Task: estimate the LDA result for a free-standing 2D crystal of Sb₂SeTe₂ (-1.5% biaxial strain in its plane) (remark: doubtful).
Answer: E_vac − E_CBM 4.6 eV

Task: estimate the r2SCAN result for NiSb2 [Pnnm].
Answer: longest Sb–X distance (X = first-shell neighbor) 2.886 angstrom

Q: What does PET-OMat-S (machine-learned potential) give for TlGa₂P₃ [I4̄m2, #119]?
A: The ΔE_f is -0.2 eV atom⁻¹.

Q: What does PET-OMat-S (machine-learned potential) give for In₄Ga₃P₇ [R3m, #160]?
A: The ΔE_f is -0.3 eV atom⁻¹.